DFT results

According to anisotropic Eliashberg theory in r²SCAN, CrRu3B8 in P-6m2, #187 (spin-orbit: if heavy) has a superconducting temperature by anisotropic Eliashberg theory in r2SCAN, with any correction for spin-orbit coupling of 0.0 K. At the r²SCAN level, the (170) surface of Cu3Mg4Hg4Ga3Te14 in C222 shows a surface energy of 0.31 J/m2.